Task: estimate the r2SCAN+rVV10 result for trigonal BaAlSiH (#156).
Answer: density 3.83 g/cm³, energy above competing phases -77 meV/atom and cohesive energy 3.84 eV/atom

Task: estimate the PBEsol result for a (211)-oriented surface of Heusler ScAu₂In.
Answer: work function 4.08 eV